DFT results

Q: What does r2SCAN+U give for trigonal KCoIO₆ (P312, No. 149)?
A: The calculated density is 4.10 g/cm^3 and the decomposition energy (negative if stable) is 19 meV atom⁻¹.

Q: What does r2SCAN give for monoclinic NiV₂S₄ (C2/m, No. 12)?
A: The net spin moment is 0.29 Bohr magnetons per atom.

Task: estimate the HSE06 result for LiLuO2 (P21/c).
Answer: volume per atom 10.5 Å3/atom

Q: What does r2SCAN+rVV10 give for triclinic TlInCl₂ (P1̄, No. 2)?
A: The volume per atom is 28.4 Å3/atom.

Q: What does r2SCAN give for GdTaIr2Sb2 (I-42d)?
A: The shear modulus G is 68 GPa and the modulus of elasticity is 177 GPa.

Task: estimate the r2SCAN result for ZnSiTe3 (C2/m).
Answer: calculated density 4.45 g/cm^3, decomposition energy (negative if stable) 52 meV atom⁻¹ and energy of cohesion 2.83 eV atom⁻¹

Q: What does r2SCAN give for brannerite-type MgV2O6 (C2/m)?
A: The calculated density is 3.65 g/cm^3, the decomposition energy (negative if stable) is 13 meV atom⁻¹ and the energy of cohesion is 5.78 eV atom⁻¹.

Q: What does r2SCAN+U give for double perovskite Ba₂MnMoO₆?
A: The smaller of the donor d-orbital contribution to the VBM and the acceptor d-orbital contribution to the CBM is 53 %.

Task: estimate the PBE result for trigonal barium metaphosphate (BaP₂O₆) (P3̄1m, No. 162).
Answer: theoretical minimum vertical gap between the valence and conduction bands 5.32 eV

Task: estimate the PBE result for HfMoSi (P-62m).
Answer: volume per atom 16.6 Å3/atom

Task: estimate the r2SCAN result for monoclinic K₂BiCl₆ (P2₁/c, No. 14) (spin polarisation off).
Answer: formation energy per atom -1.52 eV atom⁻¹

Q: What does r2SCAN+rVV10 give for Ruddlesden–Popper Cs₂PbBr₄?
A: The theoretical minimum vertical gap between the valence and conduction bands is 2.44 eV.

Task: estimate the r2SCAN+U result for triclinic AuVF₆ (P1̄, No. 2).
Answer: formation energy per atom -2.24 eV atom⁻¹

Task: estimate the r2SCAN+rVV10 result for monoclinic PbSn₂Br₂F₄ (C2/m, No. 12).
Answer: volume per atom 21.3 Å3/atom

Task: estimate the HSE06 result for hexagonal disodium peroxide (Na₂O₂) (P6̄2m, No. 189).
Answer: HSE06 bulk modulus 54 GPa, shear modulus (HSE06) 33 GPa and Young's modulus calculated with HSE06 81 GPa

Q: What does HSE06 give for tetragonal LuAgOTe (P4bm, No. 100)?
A: The theoretical minimum vertical gap between the valence and conduction bands is 1.90 eV.